DFT results

Q: What does SevenNet-0 (machine-learned potential) give for Ba4CuPdSi6 in Fmm2?
A: The lowest optical phonon at the zone centre (negative if imaginary) is 43.23 cm⁻¹.

Q: What does PET-OMat-S (machine-learned potential) give for MgZn3Se4 in Cm?
A: The lowest optical phonon at the zone centre (negative if imaginary) is 53.13 cm⁻¹.

Q: What does DFT-PBEsol give for FePd in R-3m?
A: The lowest optical phonon at the zone centre (negative if imaginary) is 119.1 cm⁻¹.

Q: What does DFT-r2SCAN give for Pt₃Ni₂Al in Cmmm (remark: doubtful: the result may have an error that comes from the set-up or the analysis)?
A: The lowest optical phonon at the zone centre (negative if imaginary) is -397.3 cm⁻¹.

Q: What does MACE-MPA-0 (machine-learned potential) give for NiCuAl₄ in C2/m?
A: The lowest optical phonon at the zone centre (negative if imaginary) is 80.19 cm⁻¹.

Task: estimate the DFT-HSE06 result for Sc₄MoIr₃ in I4/mmm (remark: doubtful).
Answer: lowest optical phonon at the zone centre (negative if imaginary) -179.7 cm⁻¹

Q: What does rVV10 give for CuNCO in Cm?
A: The lowest optical phonon at the zone centre (negative if imaginary) is 40.47 cm⁻¹.

Task: estimate the PET-OMat-S (machine-learned potential) result for TiTaCo₃Ag in R3m.
Answer: lowest optical phonon at the zone centre (negative if imaginary) -65.83 cm⁻¹